First-principles data

Task: estimate the RPBE//r2SCAN+rVV10 result for the initially bare (10$\bar{1}$0) surface of AlN after replacing 1.1 N per nm² with 3 Br each (surface area of 0.93 nm² per cell).
Answer: vacuum potential energy step change from the unmodified surface, relative to the deep-slab potential 0.97 eV

Task: estimate the r2SCAN result for a Ga atom (bonded to 4 O; to 5 O without the defect; 2.31 Å from the defect) at an O vacancy (charge +2; the missing O was bonded to 2 In, 1 Ga and 1 Zn; nearest metals Zn at 2.0 Å, In at 2.2 Å, Ga at 2.3 Å, In at 2.6 Å and Zn at 3.1 Å) in amorphous In-Ga-Zn oxide (In:Ga:Zn = 4:2:3) (remark: such values missed their lab check; a learned potential made the glass).
Answer: ⁷¹Ga C_Q -13.5 MHz and EFG tensor asymmetry 0.75

Q: What does transition-state theory on ωB97M-V//r2SCAN+rVV10 (no better than guessing on published processes) give for the initial uptake of (tert-butyl)phosphine with no inhibitor on Cl-passivated Si(100)-2×1 surface (one Cl per dimer atom) relative to amorphous SiO$_{2}$ with 4.1 OH groups per nm² (at 10 Pa precursor) (remark: r2SCAN+rVV10 missed its lab check on sticking probabilities; first steps on ideal surfaces, not a film's selectivity; one patch of a glass that a learned potential made; the limits are for a further step that takes 1 s or no time; the slab has a lower form; this approach missed its lab check on selectivity; uptake on Cl-terminated Si is rough; uptake on SiO2 may be too low)?
A: The lower-limit uptake-rate ratio of chlorine-passivated silicon to SiO$_{2}$ at 400 °C (log10 scale) is 7.4, the lower-limit uptake-rate ratio of chlorine-passivated silicon to SiO$_{2}$ at 500 °C (log10 scale) is 6.4, the lower-limit uptake-rate ratio of chlorine-passivated silicon to SiO$_{2}$ at 600 °C (log10 scale) is 5.7, the upper limit of the log10 uptake rate ratio, Cl-terminated Si vs. SiO$_{2}$, at 400 °C is 9.4, the upper limit of the log10 uptake rate ratio, Cl-terminated Si vs. SiO$_{2}$, at 500 °C is 8.1 and the upper limit of the log10 uptake rate ratio, Cl-terminated Si vs. SiO$_{2}$, at 600 °C is 7.2.

Task: estimate the r2SCAN result for a substrate-free layer, 1.12 nm thick, parallel to the (110) plane of cubic W in Im$\bar{3}$m (5 monolayers, 300 K, transport along [1$\bar{1}$$\bar{1}$], projected onto atomic spheres).
Answer: relative contribution of atomic layer 1 from the top to the ballistic conductance 28.7 %, relative contribution of atomic layer 2 from the top to the ballistic conductance 13.9 % and relative contribution of atomic layer 3 from the top to the ballistic conductance 14.7 %

Q: What does HSE06 ΔSCF on r2SCAN+rVV10 geometries give for a C atom (in C4H10Al; bonded to 3 H and C; C-C 1.53 Å) of reacted AlEt3 (split into C4H10Al (on O) and C2H5 (on Ga)) on pristine am-InGaZnO$_{4}$ surface (coverage 0.86 × 10¹⁴ cm⁻²) (remark: not checked against measurements; one small patch, and a learned potential made the glass; other products may be lower)?
A: The C 1s chemical shift ΔE$_{b}$ against C with 3 H and one C as neighbours in a free triethylaluminium (TEAl) molecule is -0.67 eV.

Q: What does RPBE//rev-vdW-DF2 give for *CCN → *C2 + *N on TaSi$_{2}$(10$\bar{1}$2) (Si-terminated) (remark: the surface itself rearranges)?
A: The activation energy (E$_{a}$) relative to the adsorbed reactant state is 1.23 eV.

Task: estimate the rev-vdW-DF2 result for an adlayer of CH3 on Al-terminated RuAl(100) (1.07 nm² cell).
Answer: work function at an adsorbate density of 9.3 nm⁻² 5.34 eV, average Bader charge per adsorbate at a coverage of 9.3 nm⁻² -0.70 e, work function at an adsorbate density of 10.2 nm⁻² 5.41 eV, average Bader charge per adsorbate at a coverage of 10.2 nm⁻² -0.69 e, work function at an adsorbate density of 11.2 nm⁻² 5.56 eV and average Bader charge per adsorbate at a coverage of 11.2 nm⁻² -0.68 e

Task: estimate the harmonic transition-state theory on optB88-vdW//rev-vdW-DF2 result for the reaction Ti(CH3C(CH3)O)* → Ti* + CH3C(CH3)O* on Al-terminated γ-TiAl(110) (remark: the same calculation in rev-vdW-DF2 missed its lab check on barriers).
Answer: lg(k$_{fwd}$/s⁻¹) at 200 °C -3.7, lg(k$_{fwd}$/s⁻¹) at 300 °C -0.7, lg(k$_{fwd}$/s⁻¹) at 400 °C 1.3 and log10(k$_{rev}$/s⁻¹) at 300 °C, per site at unit coverages 4.9

Q: What does one-shot HSE06 on r2SCAN+rVV10 orbitals and geometries give for a Pca2_1 ZrO$_{2}$ (101) slab in vacuum (8 cation layers) (polar axis along c, 1×2 supercell, 1 O²⁻ transferred from the negative to the positive surface per 74 Å²) (remark: not checked against measurements; the k-mesh can miss a band edge)?
A: The ionization potential (IP) on the positive-polarization side is 7.27 eV, the ionization energy of the negative polar surface is 6.87 eV, the electron affinity χ of the positively poled surface is 2.33 eV, the electron affinity (EA) on the face with negative polarisation charge is 1.92 eV and the calculated band-gap energy (counting any surface states) is 4.94 eV.

Q: What does PBEsol + Landauer transport give for N at the (11$\bar{2}$3)[1$\bar{1}$00] symmetric tilt grain boundary in hcp Ru (interstitial solute, areal density 3.63 nm⁻²) (remark: the same calculation in r2SCAN missed its lab check on pure metals' clean boundaries; may not be converged)?
A: The impurity-induced excess boundary resistance (resistance × area) is -0.015 fΩ m², the areal resistance is 0.633 fΩ m², the mean probability of electron backscattering at the interface is 52.3 % and the area-normalised Landauer conductance, G/A is 0.8263 ×10¹⁵ S/m².

Task: estimate the PBEsol result for L12 PdCu$_{3}$.
Answer: lattice constant a 3.6542 angstrom
Experiment gives it a = 3.65 Å (L1_2).

Task: estimate the ωB97X-D3(BJ) result for gaseous Hf(NMe2)(OH)2 (name: (dimethylamido)dihydroxohafnium).
Answer: stockholder (Hirshfeld) charge on Hf 0.61 e, partial charge of the N(CH₃)₂ ligand by Hirshfeld partitioning -0.15 e, Hirshfeld charge per hydroxo ligand -0.23 e, integrated spin density on the Hf atom (Hirshfeld partitioning) 0.94, Hirshfeld spin density on the NMe2 ligand 0.02 and integrated spin density per hydroxyl ligand (Hirshfeld partitioning) 0.02

Q: What does r2SCAN on HSE06 geometries give for the H-vacancy pair ($\mathrm{H_{i}}$–$\mathrm{V_{Si}}$) in orthorhombic Si$_{2}$N$_{2}$O in Cmc2$_{1}$ (charge -2, spin 1/2, about C1 symmetry, nucleus: Si with 1 O at 1.62 Å and 3 N at 1.69 to 1.75 Å, 1.69 Å from the atom with the most spin)?
A: The Voronoi spin population of the atom is -0.002 electrons.

Q: What does RPBE//rev-vdW-DF2 give for AlCl3 in C2/m (remark: not checked against measurements)?
A: The Δ$_{f}$G at T = 200 °C, harmonic, referenced to Al(s) + Cl$_{2}$(g) at p(Cl$_{2}$) = 1 bar is -1.102 eV per atom, the Δ$_{f}$G at T = 300 °C, harmonic, referenced to Al(s) + Cl$_{2}$(g) at p(Cl$_{2}$) = 1 bar is -1.039 eV per atom and the Δ$_{f}$G at T = 400 °C, harmonic, referenced to Al(s) + Cl$_{2}$(g) at p(Cl$_{2}$) = 1 bar is -0.977 eV per atom.

Q: What does r2SCAN on r2SCAN+rVV10 geometries give for an F atom (in C4F6; bonded to C; F-C 1.31 Å; one of 3 alike) of reacted hexafluorobutadiene (turned into C5H3F6 (with CH3 from the slab, on Si)) on α-cristobalite SiO2(101) with 2.4 OSiMe3 and 2.4 OH per nm² (coverage 0.61 per nm²) (remark: one of several forms of this termination; other products may be lower)?
A: The net Bader charge of the fluorine atom in the ground state is -0.66 e, the QTAIM charge of F in the presence of the core hole, including the hole's charge is 0.06 e, the Bader electrons gained by the adsorbate upon core-hole creation (overestimates the charge transfer) is 0.16 and the full span of initial-state F 1s XPS shifts within the set of like atoms (highest − lowest) is 0.56 eV.

Q: What does DD-r2SCAN give for Mn on Ga's site in wurtzite GaN in P63mc (in its lowest form at each charge) (remark: not checked against measurements)?
A: The P$_{min}$ (q = 0), lowest principal value of the elastic dipole tensor P$_{ij}$ (P > 0 for expansion) is -2.1 eV, the second-largest principal component of the elastic dipole tensor for charge state 0 (positive if the defect expands the lattice) is 4.2 eV and the maximum eigenvalue of the elastic dipole tensor P$_{ij}$ for q = 0 (positive = expansive) is 4.2 eV.

Task: estimate the ωB97M-V//ωB97X-D3(BJ) result for the gas-phase dissociation Ga(C5Me5)⁺ → Ga + C5Me5⁺ (remark: not checked against measurements; a structure keeps a stray imaginary mode).
Answer: dissociation energy (T = 0 K) 3.02 eV

Task: estimate the PBE0-D3(BJ)//ωB97X-D3(BJ) result for the gas-phase dissociative electron attachment e⁻ + MoCpF → MoF + Cp⁻ (remark: not checked against measurements).
Answer: reaction threshold energy from thermochemistry at 0 K 2.18 eV

Task: estimate the RPBE//rev-vdW-DF2 result for I2 adsorbate on Al$_{3}$Ta(110), Al-terminated (remark: the same calculation in rev-vdW-DF2 missed its lab check; some starts fell apart, so it may be short-lived).
Answer: surface binding energy of the adsorbate, E$_{b}$ (negative if bound) -1.04 eV and ΔE$_{form}$ (ref. HI(g) and H$_{2}$(g)) -0.97 eV

Task: estimate the PBEsol on r2SCAN geometries result for lead on the niobium sublattice at the γ$_{us}$ configuration for (110) slip by 1/2[1$\bar{1}$1] in cubic Nb in Im$\bar{3}$m (remark: not checked against measurements).
Answer: segregation energy at the site closest to the fault plane (negative = bound) 0.023 eV

Q: What does PBEsol + Landauer transport give for Mo segregated at the fcc Ir Σ5 (210)[001] symmetric tilt GB (substitutional solute on the Ir site, 1.21 atoms nm⁻²) (remark: the same calculation in r2SCAN missed its lab check on pure metals' clean boundaries; may not be converged)?
A: The impurity-induced excess boundary resistance (resistance × area) is 0.067 fΩ m², the areal resistance is 0.514 fΩ m², the mean probability of electron backscattering at the interface is 51.5 % and the area-normalised Landauer conductance, G/A is 1.002 ×10¹⁵ S/m².

Q: What does CCSD(T)//ωB97X-D3(BJ) give for the gas-phase dissociative ionization e⁻ + Se(SiMe3)2 → Se(SiMe3)⁺ + SiMe3 + 2 e⁻ (remark: not checked against measurements)?
A: The reaction threshold energy from thermochemistry at 0 K is 12.05 eV.

Task: estimate the ωB97X-D3(BJ) result for gaseous InH3(NHMe2)⁺ (doublet, in loosely held pieces, cation of: (dimethylamine)trihydridoindium).
Answer: zero-point energy correction 3.215 eV

Q: What does r2SCAN+rVV10 give for polar orthorhombic (Pca21) Hf0.5Zr0.5O2 with Nb on 12.5% of the cation sites and compensating vacancies on 3.12% of the cation sites (stress-free, one quasi-random Zr14Hf13Nb4O64 cell) (remark: not checked against measurements)?
A: The polycrystalline bulk modulus in the Hill approximation is 183 GPa and the Hill average of the shear modulus, μ$_{H}$ is 103 GPa.